Simulation summary

Calculations on AlInSb2 (space group P-4m2) with PET-MAD-S 1.6 (machine-learned potential) yield an average volume per atom of 32.1 Å³ per atom.

Calculations on B31 NiSi (under an applied pressure of 10 GPa) with PBE+rVV10L yield a DOS within ~0.2 eV of EF of 0.234 states/eV per atom.